Calculated properties

When Sr2BiTaO6 (space group R-3) (+2% biaxial strain in the (0001) plane) is calculated with PBEsol, the unit-cell edge length a is 6.113 Å, the unit-cell edge length c is 13.96 Å, the crystallographic density D$_x$ is 7.288 g/cm^3, the average nearest-neighbor distance ⟨d$_{NN}$⟩ is 2.146 Å, the shortest Ta nearest-neighbour distance is 2.006 Å and the longest Ta–neighbour distance in the first coordination sphere is 2.006 Å.

We ran PBE on Ta2GaC MAX phase (space group P63/mmc) and found that its unit-cell edge length a is 3.122 Å, its unit-cell edge length c is 13.63 Å, its crystallographic density D$_x$ is 12.81 g/cm^3, its average nearest-neighbor distance ⟨d$_{NN}$⟩ is 2.343 Å, its shortest C nearest-neighbour distance is 2.183 Å and its longest C–neighbour distance in the first coordination sphere is 2.183 Å. When it is measured, a = 3.1, c = 13.57 Å (MAX phase) and the density is 13.05 g/cm³ (theoretical density from lattice parameters).

We ran PBEsol on orthorhombic ordered Sn$_{0.25}$Si$_{0.25}$Ge$_{0.5}$ (space group Fmm2, No. 42) (+1% biaxial strain in the (001) plane) and found that its unit-cell edge length a is 4.168 Å, its lattice parameter b is 9.984 Å, its unit-cell edge length c is 10.19 Å, its crystallographic density D$_x$ is 4.576 g/cm^3, its average nearest-neighbor distance ⟨d$_{NN}$⟩ is 2.466 Å and its shortest Si nearest-neighbour distance is 2.431 Å.

When trigonal NbTaCN (space group P3m1, No. 156) (+2.4% biaxial strain in the (0001) plane) is calculated with PBE, the unit-cell edge length a is 3.345 Å, the unit-cell edge length c is 5.717 Å, the crystallographic density D$_x$ is 8.986 g/cm^3, the average nearest-neighbor distance ⟨d$_{NN}$⟩ is 2.042 Å, the shortest C nearest-neighbour distance is 2.036 Å and the longest C–neighbour distance in the first coordination sphere is 2.104 Å.